DFT results

| formula | symmetry | case | functional | remark | surface formation energy [J/m^2] |
|---|---|---|---|---|---|
| CoNi(001) surface | Fd$\bar{3}$m | 3.5 Å thick film | rev-vdW-DF2 | doubtful: it includes the strain energy of another functional's geometry | 2.67 |
| AgCuCl$_{2}$(11$\bar{2}$0) surface | P3m1 | 7.9 Å thick film | DFT (PBE) | - | 0.00 |
| Pb$_{2}$SSe(11$\bar{2}$0) surface | P3m1 | 4.2 Å thick film | PET-MAD-S 1.6 (machine-learned potential) | - | 0.22 |
| rocksalt CaSe(001) surface | Fm$\bar{3}$m | 8.8 Å thick film | DFT (r2SCAN) | doubtful: it includes the strain energy of another functional's geometry | 0.43 |
| TaWN$_{2}$(11$\bar{2}$0) surface | P3m1 | 6.1 Å thick film | DFT (PBE) | doubtful: it includes the strain energy of another functional's geometry | 1.31 |
| YScInN$_{3}$(010) surface | Imm2 | 4.7 Å thick film | DFT (r2SCAN) | - | 1.02 |
| CsCl-type LaHg(110) surface | - | 8.3 Å thick film | DFT (LDA) | doubtful: it includes the strain energy of another functional's geometry | 0.86 |
| tetragonal InTe(100) surface | I4/mcm | 8.6 Å thick film | DFT (PBE) | - | 0.10 |